{"formula": "SrBiAsO6", "sg": "P312", "xc": "PBEsol+D3(BJ)", "remark": "doubtful: it includes the strain energy of another functional's geometry", "energy of mixing from SrBi2O6 and SrAs2O6 in the P-31m structure [meV/atom]": 24.19}